Simulation summary

C19H31ClN2O (P1, triclinic) by r2SCAN+rVV10 -> distance to the next valence band 0.16 eV
YbCu4In (F-43m, cubic) by r2SCAN -> shear modulus 50.1 GPa, Young's modulus 130 GPa, Poisson ratio 0.30, density 9.83 g/cm³, hydrostatic bulk modulus 108 GPa, universal anisotropy index 0.20; vs measured: bulk modulus = 100 GPa (300 K)
MnVSbO6 (Pbcn, orthorhombic) by r2SCAN+U -> mean electron mass 1.50 m_e
SrAg2O2 (I41/amd) by r2SCAN -> field gradient Vzz (Ag) -20.5 ×10²¹ V/m², field gradient's asymmetry (Ag) 0.47, field gradient Vzz (Sr) -11.6 ×10²¹ V/m², field gradient's asymmetry (Sr) 0.00, quadrupole coupling size (Sr) 85.7 MHz, highest NQR line (Sr) 14.3 MHz